DFT results

We ran DFT (r2SCAN) on ThGaN (Cmcm) (wavelength: 1064, thickness: 10) and found that its contrast of the reflectance between polarisations at 1064 nm is 55 points. When BiSb (R3m) is calculated with r2SCAN+D4, the contrast of the reflectance between polarisations at 1064 nm is 12 points.